Calculated properties

DFT-HSE06 gives Sr substituting for Ba (next to 2 Pt and 1 S) in Ba8Pt3S (space group R-3m) (3.12% Sr) an electronic density of states near the Fermi level (within about 0.4 eV) of 0.604 states/eV per atom.
DFT-PBEsol gives a neutral Ge-on-Fe antisite (site 2 of 2) in Fe6GaGe (space group P-6m2) (24-atom cell, from the pure elements) a formation enthalpy of 0.62 eV.